Computed values

* NiSi2Sm (Cmcm): DFT (r2SCAN) (remark: 4f moments left out) net magnetization 0.00 μ_B/atom
* LaN2Sr2 (R-3m): r²SCAN+rVV10 net magnetization 0.00 μ_B/atom
* As24NiSb7Te48 (P1): r²SCAN+rVV10 net magnetization 0.00 μ_B/atom
* Au2SnSe3 (Cc): r²SCAN+rVV10 net magnetization 0.00 μ_B/atom
* Cs3Mo15Te17 (P63/m): r²SCAN+rVV10 net magnetization 0.00 μ_B/atom
* C2InZr4 (Cmcm): DFT (r2SCAN) net magnetization 0.00 μ_B/atom
* CsCl-type cobalt monosilicide: DFT (r2SCAN) net magnetization 0.46 μ_B/atom
* hexagonal Sb2Te: vdW-DF-cx net magnetization 0.00 μ_B/atom